compound & symmetry & system & functional & remark & result \\
\hline
vacuum-separated HfO$_2$ (211) slab containing 5 cation planes and constructed from the antipolar orthorhombic structure (space group Pbca) & - & 10.0 × 5.2 × 5.0 Å cell setting, -3% equibiaxial strain, adsorbate-free & r2SCAN+rVV10 & not checked against measurements; the k-mesh can miss a band edge & mean IE of the two faces 7.31 eV; average electron affinity (EA) of the top and bottom surfaces 2.97 eV; theoretical bandgap (counting any surface states) 4.33 eV \\
amorphous indium gallium zinc oxide with an atomic ratio of In:Ga:Zn = 3:1:2 & - & O atom (bonded to 2 In and 2 Zn; 3.30 Å from the defect) at an O vacancy (charge +2; the missing O was bonded to 1 In, 1 Ga and 2 Zn; nearest metals Zn at 2.0 Å, Zn at 2.3 Å, In at 2.6 Å, Ga at 2.6 Å and In at 3.3 Å) & HSE06 on r2SCAN geometries & such values missed their lab check; a learned potential made the glass; the sign means little, as η is near 1 & ¹⁷O QCC (C_Q) 1.33 MHz \\
Ru(0001), with a quarter layer of O in hcp hollows (2×2) & - & surface Ru atom (bonded to 2 H and 9 Ru; 1.2 Å below the adsorbate-free surface's top heavy atom) beside the adsorbed product of the step H2 → H* + H* (H2 dissociates at a bond to H), coverage 0.99 per nm² & RPBE ΔSCF on r2SCAN+rVV10 geometries & the product may have lower forms & Fermi-referenced Ru 3d5/2 XPS binding energy calibrated to a single measured peak 279.58 eV; Ru 3d5/2 core-level shift with respect to the substrate line -0.42 eV \\
underdense amorphous InGaZnO$_4$ of density 4.75 g/cm³ & - & In atom (neighbours O at 2.06, 2.12, 2.14 and 2.16 Å; nearest metal Zn at 2.89 Å; 1.74 Å from the defect) with the most spin in its sphere at an O vacancy (charge +1; the missing O was bonded to 1 In, 1 Ga and 1 Zn; nearest metals In at 1.7 Å, Zn at 1.9 Å, Ga at 2.7 Å, Zn at 2.9 Å and Zn at 3.6 Å) & LAK on r2SCAN geometries & a learned potential made the glass; this form is never the stable one in HSE06 & atomic s spin population ρ$_s$ in the PAW sphere 0.071 electrons; atomic p spin population (PAW sphere) 0.073 electrons; on-site d spin population (PAW sphere) 0.013 electrons \\
quartz (silicon dioxide) & No. 154 & Pd interstitial (Pd$_\text{i}$), chemical potentials referenced to the elemental phases & HSE06 hybrid DFT & a lower state may be missing; a hybrid suits this metal reservoir poorly; not checked against measurements & E$_f$(q = -2, E$_F$ = E$_{VBM}$) 17.45 eV \\
selenium ad-atom on a free-standing single sheet of hexagonal BN & - & - & HSE06 hybrid DFT & not checked against measurements & binding energy of the free neutral atom to the sheet (positive if bound) 0.22 eV \\
Al$_6$Re & No. 63 & vacancy-mediated Al self-diffusion jump, Al(8e) → equivalent Al(8e), d = 2.66 Å, jump vector (0.35, 0, 0) in units of a, b, c & LAK + a wind-force scattering model & the same calculation in r2SCAN missed its lab check; its sign is often wrong in transition metals & electron-wind parameter K = ρZ_wind for I ∥ jump vector, counted negative when the wind drives the atom along the electron flow 72 uOhm cm \\
F-covered Si(100)-p(2×1) with all dimers doubly occupied (one F per dimer Si) & - & surface Si atom (bonded to F and 2 Si, and to C of the adsorbate; 1.4 Å below the adsorbate-free surface's top heavy atom) beside reacted pyridine (inserted into a surface Si-Si bond), adsorption density 0.85 nm⁻² & r2SCAN ΔSCF on r2SCAN+rVV10 geometries & other products may be lower & binding energy E$_b$ of the silicon 2p3/2 level with respect to the vacuum level of the surface without adsorbates (calibrated to one measured line) 106.61 eV; Si 2p3/2 core-level shift with respect to the substrate line 1.07 eV; ΔBE_initial(Si 2p3/2) vs. substrate peak 0.57 eV; final-state contribution to the Si 2p3/2 core-level shift relative to the substrate peak 0.50 eV \\
HNMe2 adsorbed on β-Si3N4(0001) with 6.0 OH and 6.0 NH per nm² & - & coverage 0.67 per nm², intact & r2SCAN+rVV10 & the surface is metastable, as it has a lower form & net Bader charge of the adsorbate 0.11 e; vacuum energy level shift on adsorption -0.64 eV \\
interstitial H near the interface of fully strained Si$_{0.5}$Ge$_{0.5}$ on Si(001) & - & depth 6.8 Å in Si (interface 1), bonded to 2 Si in charge state +1 and to 1 Si in charge state -1 & TASK & one site in one model; the same calculation in HSE06 missed its lab check & trap energy E$_T$ − E$_V$ for the +1/-1 transition, with respect to the Si$_{0.5}$Ge$_{0.5}$ valence band 0.17 eV \\
diamond-cubic Ge & Fd-3m & interstitial O next to interstitial O, in its lowest form at each charge & HSE06 hybrid DFT & - & relaxation volume ΔV$_{rel}$ of the 0 charge state 22.3 Å³; min. slope of formation energy vs. (001) biaxial tensile strain across orientational variants of the defect, charge 0 -133 meV/%; largest (most positive or least negative) strain derivative of the formation energy among defect orientations, (001) biaxial tension, q = 0 -130 meV/%; rate of change of the formation energy with uniaxial-stress tensile strain along [110], q = 0, lowest value over orientations -114 meV/%; dE_f/dε for uniaxial stress ∥ [110] (ε > 0 in tension, q = 0, max. over orientations) -16 meV/% \\
dissociation step *Zn(C$_2$H$_5$)$_2$ → *Zn(C$_2$H$_5$) + *C$_2$H$_5$ on F/Mo(110) with 10.7 F atoms per nm² already on the surface & - & periodic surface cell of 1.12 square nanometres & rev-vdW-DF2 & this method missed its lab check on clean surfaces' barriers; the layer rearranges into a higher form than its reference, and a lower one may exist; an adsorbed state may be short-lived; the layer has a lower arrangement that the search missed; no saddle, as the path falls straight to the products & activation energy along the proposed path, from the adsorbed reactant 0.15 eV \\